DFT results

Compound & Symmetry & Case & Functional & Remark & Theoretical bandgap energy [eV] & observed \\
\hline
tetragonal ordered CdS$_{0.25}$Se$_{0.5}$Te$_{0.25}$ & I$\bar{4}$2m, No. 121 & (100) slab, 12.2 Å film & r²SCAN & doubtful: the cell's symmetry or starting geometry may have kept it from a lower structure & 0.7 & - \\
tetragonal Ca$_{6}$HfSe$_{6}$S$_{2}$ & I4/mmm, No. 139 & - & GW (G₀W₀@r2SCAN) & - & 3.6 & - \\
monoclinic Zr$_{4}$AsSe$_{2}$S$_{3}$ & C2/m, No. 12 & - & HSE12s & - & 0.0 & - \\
orthorhombic PtSnSe & Pca2$_{1}$, No. 29 & (100) slab, 12.5 Å film & HSE06 & - & 0.2 & - \\
CsRbPtC2 & P3m1 & (11-20) surface, 5.5 Å film & HSE06 & - & 1.0 & - \\
monoclinic SrPt$_{2}$SnAs & P2$_{1}$/m, No. 11 & (010) slab, 8.9 Å film & HSE06 & - & 0.0 & - \\
orthorhombic zinc monoselenide (ZnSe) & Pmmn, No. 59 & (100) slab, 8.0 Å film & SCAN+rVV10 & - & 2.2 & bulk ZnSe (F-43m): band gap = 2.67 eV (300 K, direct) \\
tetragonal UCuPO & P4/nmm, No. 129 & (100) slab, 3.7 Å film & HSE06 & doubtful & 0.7 & - \\
monoclinic RuBiSb & P2$_{1}$/c, No. 14 & (010) slab, 6.8 Å film & r2SCAN+rVV10 & doubtful: the gap is so narrow that the bands may be crossed or inverted & 0.1 & - \\
hexagonal barium iridium trioxide (BaIrO$_{3}$) & P6$_{3}$mc, No. 186 & (11$\bar{2}$0) slab, 11.4 Å film & r²SCAN & - & 0.0 & bulk BaIrO3 (9R, C2/m): optical gap = 0.15 eV (single crystal, approximate, gap opening below the 180 K magnetic transition) \\
trigonal SrCa$_{2}$N$_{2}$ & P$\bar{3}$m1, No. 164 & (11$\bar{2}$0) slab, 9.8 Å film & PBEsol+D3 & - & 0.8 & - \\
trigonal BaLa$_{2}$Se$_{3}$ & P$\bar{3}$m1, No. 164 & (10$\bar{1}$0) slab, 15.0 Å film & HSE12 & - & 0.0 & - \\
rhombohedral RhPt$_{2}$Zn & R$\bar{3}$m, No. 166 & (11$\bar{2}$0) slab, 9.6 Å film & HISS & - & 0.0 & - \\
LiAuS2 & C2/m & - & HSE06 & - & 0.7 & - \\
monoclinic Rb$_{2}$Cd$_{2}$OSe$_{2}$ & C2/m, No. 12 & (010) slab, 10.6 Å film & HISS & - & 2.8 & - \\
PtBi2Se & R-3m & (11-20) surface, 4.0 Å film & HISS & - & 0.0 & - \\
orthorhombic CaSn$_{2}$Te$_{3}$ & Immm, No. 71 & (001) slab, 13.4 Å film & HSE06 & - & 0.6 & - \\
Ta2NbCo9 & R-3m & - & HSE06 & - & 0.0 & - \\
Pd4Au3 & - & (001) film, about 10 Å thick ({110} on the underlying cubic axes), with Ni for the outermost Pd & HSE06 & - & 0.0 & - \\
monoclinic ordered Rb$_{0.5}$K$_{0.5}$BiO$_{2}$ & C2, No. 5 & (100) slab, 16.3 Å film & r²SCAN & - & 2.3 & - \\
TiMoSe4 & Cm & sheet, 3 layers & HSE06+D3(BJ) & - & 0.0 & - \\
orthorhombic BeZnTe$_{2}$ & Pna2$_{1}$, No. 33 & - & rSCAN & - & 2.3 & - \\
rhombohedral tin monoarsenide (SnAs) & R3m, No. 160 & two-dimensional (2D) nanosheet, 2 layers & HSEsol+SOC & - & 0.9 & - \\
tetragonal ZrCo$_{4}$Ge$_{6}$ & I$\bar{4}$2m, No. 121 & - & HSE06 & - & 0.0 & - \\